With r2SCAN, we obtain for NaAsS2 (P21/c, No. 14) (remark: without LO-TO splitting) a highest phonon wavenumber at q = 0 (without LO–TO splitting) of 412 cm⁻¹.

With HSE06 with spin–orbit coupling, we obtain for Ba4BiAsO (I4mm, No. 107) a σa/τ (undoped, 600 K) of 0.0043 ×10¹⁸ per Ω m s, a σa/τ (undoped, 900 K) of 0.073 ×10¹⁸ per Ω m s, an undoped conductivity σ along lattice vector c divided by scattering time τ at 600 K of 0.00066 ×10¹⁸ per Ω m s and an undoped conductivity σ along lattice vector c divided by scattering time τ at 900 K of 0.010 ×10¹⁸ per Ω m s.

With r2SCAN, we obtain for Sr2MgH6 (P-3m1, No. 164) (remark: has imaginary modes) a high-frequency dielectric constant of 4.26, a refractive index of 2.07, a double refraction of 0.017, a normal-incidence reflectance below the band gap of 0.121, an αel of 13.5 Å³ per formula unit and a maximum polar-mode LO frequency ωLO of 1255 cm⁻¹.

With r2SCAN, we obtain for LiMgVO4 (Cmcm, No. 63) a formation energy from the elements of -2.7 eV/atom.

With r2SCAN with spin–orbit coupling, we obtain for positive charge carriers (holes) in Sr6CdSn(BO3)6 (R-3, No. 148) (remark: The holes are so heavy that they may hop rather than move in bands, which the calculation assumes) a thermopower at 600 K for a doping level of 1e+18 cm⁻³ of 823 uV/K, a thermopower at 600 K for a doping level of 1e+19 cm⁻³ of 625 uV/K, a thermopower at 600 K for a doping level of 1e+20 cm⁻³ of 426 uV/K and a thermopower at 600 K for a doping level of 1e+21 cm⁻³ of 226 uV/K.

With r2SCAN+U, we obtain for majindeite (Mg2Mo3O8) a ν of the strongest IR band of 443 cm⁻¹, an intensity of the strongest infrared line of 1727 km/mol, a combined IR intensity of all vibrational modes of 9630 km/mol and a maximum polar-mode LO frequency ωLO of 855 cm⁻¹.

With r2SCAN, we obtain for Ca2AlTiSi2O9F (P1, No. 1) a mean Ca on-site force constant of 135 N/m, a mean Al on-site force constant of 320 N/m, a mean Ti on-site force constant of 459 N/m, a mean Si on-site force constant of 713 N/m, a mean O on-site force constant of 297 N/m and a mean F on-site force constant of 161 N/m.

Calculations on AuAl5S8 (F-43m) with r2SCAN (remark: signs depend on the cell's orientation) yield a piezo coefficient d14 of -2.4 pC/N.